Simulation summary

Crystal & Symmetry & Case & Method & Remark & Fermi contact term for ⁶⁹Ga [MHz] & b(⁶⁹Ga) (axial hf term, A∥ = a + 2b) [MHz] \\
\hline
α-gallium mononitride & - & Cd–Cd defect pair (CdGa–CdGa), charge +1, spin 3/2, about C1 symmetry, nucleus: Ga with 4 N at 1.94 to 1.95 Å, 3.85 Å from the atom with the most spin, mean of 2 alike & HSE06 & the isotropic part lacks core polarization & -30.6 & 1.06 \\
β-gallia & - & Al–Li defect pair (AlGa–LiGa), charge +1, spin 3/2, on the Ga site with 4 O at a mean 1.84 Å and the Ga site with 6 O at a mean 2.00 Å, about C1 symmetry, nucleus: Ga with 4 O at 1.82 to 1.89 Å, 3.64 Å from the atom with the most spin & DD-PBE0 on HSE06 geometries & the ground state is unsure; the isotropic part lacks core polarization & -26.1 & 0.41 \\
zinc-blende GaAs & F-43m & Ga on As's site next to a vacancy of As, charge +2, spin 1/2, about Cs symmetry, nucleus: Ga with 1 Ga at 2.45 Å and 3 As at 2.47 to 2.50 Å, 2.45 Å from the atom with the most spin & HSE06 & probably depends on the cell's size; the isotropic part lacks core polarization & -44.1 & 0.66 \\